Compound, Method, Remark, Adsorption free energy in the harmonic approximation at 200 °C and 10 Pa [eV], Adsorption free energy in the harmonic approximation at 300 °C and 10 Pa [eV], Adsorption free energy in the harmonic approximation at 400 °C and 10 Pa [eV]
CH₄ adsorbed on the Mo (110) facet, rev-vdW-DF2, this method missed its lab check on binding energies, 0.65, 0.79, 0.93
SiH3F adsorbed on Mo/Si-terminated tetragonal MoSi2(110), RPBE//rev-vdW-DF2, the same calculation in rev-vdW-DF2 missed its lab check on binding energies, 0.47, 0.72, 0.96
CH₂CCO adsorbed on the Rh (111) facet, RPBE//rev-vdW-DF2, the same calculation in rev-vdW-DF2 missed its lab check on binding energies, -0.71, -0.43, -0.16
Ru(EtCp)2 adsorbed on Ru(10-15), r2SCAN+rVV10//rev-vdW-DF2, the same calculation in rev-vdW-DF2 missed its lab check on binding energies, -2.50, -2.22, -1.95